Calculated properties

(10-10) GdAuSn surface (P6_3mc), film 4.0 angstroms in thickness
functional: r2SCAN
theoretical band gap: 0.0 eV

(100) MgZr3N4 surface (I4/mmm), film 9.0 angstroms in thickness
functional: HISS
remark: doubtful: it includes the strain energy of another functional's geometry
surface energy: 1.5 J/m2